{"formula": "In₂GaP₂Sb(010) slab", "sg": "No. 44", "case": "thickness t = 12.5 Å", "xc": "r²SCAN+D3(BJ)", "γ_surf [J m-2]": 0.9}
{"formula": "TaW2Mo", "sg": "Imm2", "case": "(010) surface, 9.0 Å film", "xc": "DFT (PBEsol)", "γ_surf [J m-2]": 3.3}
{"formula": "CaMgCu₂P₂(112̄0) slab", "sg": "No. 164", "case": "thickness t = 5.9 Å", "xc": "DFT (PBEsol)", "γ_surf [J m-2]": 1.2}
{"formula": "KTlI₂(112̄0) slab", "sg": "No. 166", "case": "thickness t = 7.4 Å", "xc": "HSEsol", "remark": "doubtful: it includes the strain energy of another functional's geometry", "γ_surf [J m-2]": 0.2}
{"formula": "SrAg₂Al₂(100) slab", "sg": "No. 139", "case": "thickness t = 6.5 Å", "xc": "hybrid DFT (HSE06)", "remark": "doubtful: it includes the strain energy of another functional's geometry", "γ_surf [J m-2]": 0.8}
{"formula": "CaPdAuGa2", "sg": "P4/nmm", "case": "(100) surface, 8.4 Å film", "xc": "PET-OMat-S (machine-learned potential)", "γ_surf [J m-2]": 0.8}
{"formula": "InSn(110) slab", "sg": "No. 141", "case": "thickness t = 8.6 Å", "xc": "WC", "remark": "doubtful: it includes the strain energy of another functional's geometry", "γ_surf [J m-2]": 0.5}
{"formula": "PdNiAuIn₂(112̄0) slab", "sg": "No. 156", "case": "thickness t = 8.8 Å", "xc": "hybrid DFT (HSE06)", "remark": "doubtful: it includes the strain energy of another functional's geometry", "γ_surf [J m-2]": 0.9}
{"formula": "Mg₂HgS₃(010) slab", "sg": "No. 43", "case": "thickness t = 6.1 Å", "xc": "HSE12", "remark": "doubtful: it includes the strain energy of another functional's geometry", "γ_surf [J m-2]": 0.5}
{"formula": "Pt2CuZn", "sg": "I4/mmm", "case": "(100) surface, 7.9 Å film", "xc": "SOGGA", "remark": "doubtful: it includes the strain energy of another functional's geometry", "γ_surf [J m-2]": 2.1}
{"formula": "TaMoN(101) slab", "sg": "No. 129", "case": "thickness t = 5.7 Å", "xc": "optB88-vdW", "remark": "doubtful: it includes the strain energy of another functional's geometry", "γ_surf [J m-2]": 3.5}
{"formula": "theta-CuGa₂(001) slab", "sg": "No. 123", "case": "thickness t = 5.8 Å", "xc": "PET-MAD-S 1.6 (machine-learned potential)", "γ_surf [J m-2]": 1.0}